Calculated properties

lanthanum lutetium oxide (P3m1, No. 156) / GGA-PBEsol / bulk modulus B_0: 135 GPa
AlBAsSb (Pmm2, No. 25) / GGA-PBEsol / bulk modulus B_0: 81 GPa
CuAuPt2 (P4/mmm, No. 123) / EAM (force field) / bulk modulus B_0: 207 GPa
SnZnSSe (Cm, No. 8) / r2SCAN meta-GGA / bulk modulus B_0: 8 GPa